DFT results

With HSEsol, we obtain for a two-dimensional crystal of trigonal SnSSe [P3m1, trigonal] (1L nanosheet) (remark: doubtful) an electron affinity of 5.29 eV.
With DFT (PBE), we obtain for orthorhombic Ga3AsSb2 (010) [Imm2, orthorhombic] (19.3 Å slab) an electron affinity of 4.36 eV.
Calculations on a sheet of Sb2Se2Te [R-3m] (3 layers) with HSEsol yield an electron affinity of 4.77 eV.
Calculations on the (001) surface of AlPO4 [P21] (9.0 Å film) with hybrid DFT (HSE06) yield an electron affinity of 3.70 eV.
With DFT (PBE), we obtain for a two-dimensional crystal of In4TeS3 (remark: doubtful) an electron affinity of 4.33 eV.
Calculations on 2H-germanium (10-10) (H-capped slab of thickness 10.4 Å) with DFT (PBE) yield an electron affinity of 3.36 eV.
Calculations on a sheet of H2ZnO2 [P-3m1] (1 layer) with PBEsol+D3(BJ)+U yield an electron affinity of 1.42 eV.
With DFT (PBEsol), we obtain for rhombohedral In5N2As3 (11-20) [R3m, rhombohedral] (4.0 Å slab) an electron affinity of 3.87 eV.
Calculations on layered alpha-lithium aluminum oxide (11-20) (8.4 Å slab) with PBE0@PBE yield an electron affinity of 1.61 eV.
With DFT (PBEsol), we obtain for the (11-20) surface of SnGe [R-3m] (6.6 Å film, hydrogen-capped) an electron affinity of 3.79 eV.
With DFT (LDA), we obtain for a two-dimensional crystal of trigonal CuI (copper iodide) [P3m1, trigonal] (thickness of 4 layers) (remark: doubtful) an electron affinity of 3.50 eV. Measurements on CuI (F-43m) find an electron affinity of 3 eV.
Calculations on tetragonal zircon BVO (110) (7.7 Å slab) with HSEsol yield an electron affinity of 5.05 eV.
With r2SCAN+D3(BJ)-ATM, we obtain for the (100) surface of Li2MgZrO4 [I-4m2] (8.4 Å film) an electron affinity of 1.17 eV.
Calculations on wurtzite boron phosphide (10-10) (11.0 Å slab) with PBE+D4 yield an electron affinity of 4.49 eV.
With DFT (PBEsol), we obtain for A-type yttria (0001) (11.6 Å slab) an electron affinity of 2.19 eV. Experimentally, Y2O3 (Ia-3) has an electron affinity of 1.84 eV.
With DFT (PBE), we obtain for orthorhombic LiBC5 (010) [Amm2, orthorhombic] (11.5 Å slab) an electron affinity of 4.96 eV.
With PBE+D3, we obtain for a two-dimensional crystal of orthorhombic Sb4Se3S3 [Pmn21, orthorhombic] (thickness of 2 layers) an electron affinity of 4.22 eV.
With DFT (PBEsol), we obtain for cubic InSr2PO6 (110) [Fm-3m, cubic] (10.9 Å slab) an electron affinity of 5.02 eV.
Calculations on rock salt lead telluride (001) (12.9 Å slab) with DFT (LDA) yield an electron affinity of 3.84 eV. In experiments on PbTe (Fm-3m), the electron affinity is 4.6 eV.
With DFT (PBEsol), we obtain for a (101) film of TiO2 (about 10 Å thick, with S for the outermost O) an electron affinity of 5.68 eV.
Calculations on rhombohedral aluminum carbide (11-20) (8.3 Å slab) with DFT (LDA) yield an electron affinity of 4.02 eV.
With HSE06@PBE, we obtain for rhombohedral ZnHgSSe (11-20) [R3m, rhombohedral] (6.1 Å slab) an electron affinity of 4.06 eV.
With DFT (LDA), we obtain for the (11-20) surface of Cd2Zn3S3Se2 [R3m] (7.9 Å film) an electron affinity of 4.21 eV.
With DFT (PBE), we obtain for a two-dimensional crystal of Si5GeAs3P3 (remark: doubtful) an electron affinity of 3.81 eV.